First-principles data

Compound & Space group & Method & Result \\
\hline
Hf5Sn2 & Cmcm & r²SCAN & resistivity times mean free path along worst axis 83.5 ×10⁻¹⁶ Ω m² \\
Ce3Nd4PmN8 & #166 & r²SCAN & resistivity times mean free path along worst axis 41.7 ×10⁻¹⁶ Ω m² \\
LaIrIn & #189 & r²SCAN & resistivity times mean free path along worst axis 23.6 ×10⁻¹⁶ Ω m² \\
Y8BiSb3Te4 & #166 & r²SCAN+rVV10 & resistivity times mean free path along worst axis 21.2 ×10⁻¹⁶ Ω m² \\
Ti3PtO & #63 & r²SCAN & resistivity times mean free path along worst axis 21.0 ×10⁻¹⁶ Ω m² \\
Er2CoGe2 & C2/m & r²SCAN & resistivity times mean free path along worst axis 41.5 ×10⁻¹⁶ Ω m² \\
Ca3Pd4Bi2As2 & #164 & r²SCAN & resistivity times mean free path along worst axis 303 ×10⁻¹⁶ Ω m² \\
LaHfCu10 & Pmmm & r²SCAN & resistivity times mean free path along worst axis 15.4 ×10⁻¹⁶ Ω m² \\
LaAu3Si & #107 & r²SCAN & resistivity times mean free path along worst axis 14.4 ×10⁻¹⁶ Ω m² \\
ZrTi2NiPd3As4 & #6 & r²SCAN & resistivity times mean free path along worst axis 219 ×10⁻¹⁶ Ω m² \\
MoFeAs & Pnma & r²SCAN & resistivity times mean free path along worst axis 43.1 ×10⁻¹⁶ Ω m² \\
AgSn3Se4 & #65 & r²SCAN+rVV10 & resistivity times mean free path along worst axis 24.5 ×10⁻¹⁶ Ω m² \\
FeNi2Rh9 & #123 & r²SCAN & resistivity times mean free path along worst axis 8.08 ×10⁻¹⁶ Ω m²; spin polarisation of current 19 % \\
Sc3NbRh4 & #123 & r²SCAN & resistivity times mean free path along worst axis 14.8 ×10⁻¹⁶ Ω m² \\
La2Pt9Zn & Cmmm & r²SCAN & resistivity times mean free path along worst axis 21.8 ×10⁻¹⁶ Ω m² \\
Sc7AsS5 & #63 & r²SCAN & resistivity times mean free path along worst axis 36.7 ×10⁻¹⁶ Ω m²; spin polarisation of current 7 % \\